Computed values

| compound | system | theory | remark | result |
|---|---|---|---|---|
| O-Zr glass (33.3 at.% Zr, balance O) | Hf_Zr defect | hybrid DFT (HSE06) | this method failed its lab check; a learned potential made the glass; the carrier often lies away from the defect | standard deviation over sites of the transition level above valence band (+1/0) 0.11 eV; standard deviation over sites of the transition level above valence band (0/-1) 0.15 eV |
| O-Ta glass (28.6 at.% Ta, balance O) | C_O defect | hybrid DFT (HSE06) | this method failed its lab check; a learned potential made the glass | standard deviation over sites of the transition level above valence band (+2/+1) 0.24 eV; standard deviation over sites of the transition level above valence band (-1/-2) 0.34 eV; standard deviation over sites of the transition level above valence band (+2/0) 0.39 eV; standard deviation over sites of the transition level above valence band (0/-2) 0.23 eV; standard deviation over sites of the transition level above valence band (+2/-2) 0.25 eV |
| O-In-Ga-Zn glass (14.3 at.% In, 14.3 at.% Ga and 14.3 at.% Zn, balance O) | Ge_Ga defect | hybrid DFT (HSE06) | this method failed its lab check; a learned potential made the glass; only 2 of 6 sites gave a value | standard deviation over sites of the transition level above valence band (+1/-1) 0.05 eV |
| O-Hf-Si glass (16.7 at.% Hf and 16.7 at.% Si, balance O) | Hᵢ defect | hybrid DFT (HSE06) | this method failed its lab check; a learned potential made the glass; the carrier often lies away from the defect | standard deviation over sites of the transition level above valence band (+1/0) 0.28 eV; standard deviation over sites of the transition level above valence band (0/-1) 0.38 eV |
| O-Hf-Si-N glass (18.2 at.% Hf, 18.2 at.% Si and 18.2 at.% N, balance O) | Ga_Si defect | hybrid DFT (HSE06) | this method failed its lab check in oxides; a learned potential made the glass | standard deviation over sites of the transition level above valence band (-1/-3) 0.21 eV |
| O-Si-N glass (36.4 at.% Si and 18.2 at.% N, balance O) | F_O defect | hybrid DFT (HSE06) | this method failed its lab check in oxides; a learned potential made the glass; HSE06 spreads holes too much in silica | standard deviation over sites of the transition level above valence band (0/-1) 0.67 eV |
| O-Ge glass (33.3 at.% Ge, balance O) | Nb_Ge defect | hybrid DFT (HSE06) | this method failed its lab check; a learned potential made the glass | standard deviation over sites of the transition level above valence band (+1/0) 0.16 eV; standard deviation over sites of the transition level above valence band (+1/-1) 0.41 eV |
| O-In glass (40 at.% In, balance O) | V_In defect | hybrid DFT (HSE06) | this method failed its lab check; a learned potential made the glass; often metastable | standard deviation over sites of the transition level above valence band (-1/-2) 0.29 eV |
| amorphous MgAl2O4 | Si on Al's site | hybrid DFT (HSE06) | this method failed its lab check; a learned potential made the glass; the carrier often lies away from the defect | standard deviation over sites of the transition level above valence band (+1/0) 0.18 eV; standard deviation over sites of the transition level above valence band (0/-1) 0.36 eV |
| O-Al-Hf glass (25 at.% Al and 12.5 at.% Hf, balance O) | P_O defect | hybrid DFT (HSE06) | this method failed its lab check; a learned potential made the glass | standard deviation over sites of the transition level above valence band (+1/0) 0.55 eV; standard deviation over sites of the transition level above valence band (0/-1) 0.50 eV; standard deviation over sites of the transition level above valence band (+1/-1) 0.49 eV |
| O-Zr-Si glass (16.7 at.% Zr and 16.7 at.% Si, balance O) | Ti_Zr defect | hybrid DFT (HSE06) | this method failed its lab check; a learned potential made the glass | standard deviation over sites of the transition level above valence band (+1/0) 0.24 eV; standard deviation over sites of the transition level above valence band (0/-1) 0.34 eV |
| amorphous Al2O3 | Mo on Al's site | hybrid DFT (HSE06) | this method failed its lab check; a learned potential made the glass | standard deviation over sites of the transition level above valence band (+3/+2) 0.28 eV; standard deviation over sites of the transition level above valence band (+2/+1) 0.24 eV; standard deviation over sites of the transition level above valence band (+1/0) 0.28 eV; standard deviation over sites of the transition level above valence band (0/-1) 0.73 eV |
| amorphous Si3N4 | W on Si's site | hybrid DFT (HSE06) | this method failed its lab check in oxides; a learned potential made the glass | standard deviation over sites of the transition level above valence band (+2/+1) 0.50 eV; standard deviation over sites of the transition level above valence band (+1/0) 0.38 eV; standard deviation over sites of the transition level above valence band (0/-1) 0.35 eV; standard deviation over sites of the transition level above valence band (+1/-1) 0.28 eV |
| O-Zr-Al glass (18.2 at.% Zr and 18.2 at.% Al, balance O) | V_O defect | hybrid DFT (HSE06) | this method failed its lab check; a learned potential made the glass | standard deviation over sites of the transition level above valence band (+2/+1) 0.51 eV; standard deviation over sites of the transition level above valence band (+1/0) 0.20 eV; standard deviation over sites of the transition level above valence band (0/-1) 0.30 eV; standard deviation over sites of the transition level above valence band (-1/-2) 0.47 eV; standard deviation over sites of the transition level above valence band (+2/0) 0.19 eV; standard deviation over sites of the transition level above valence band (0/-2) 0.32 eV |
| amorphous AlN | Mg on Al's site | hybrid DFT (HSE06) | this method failed its lab check in oxides; a learned potential made the glass; the carrier often lies away from the defect | standard deviation over sites of the transition level above valence band (0/-1) 0.25 eV |
| amorphous ZnSnO3 | C on O's site | hybrid DFT (HSE06) | this method failed its lab check; a learned potential made the glass; only 3 of 6 sites gave a value; often metastable | standard deviation over sites of the transition level above valence band (+2/+1) 0.22 eV |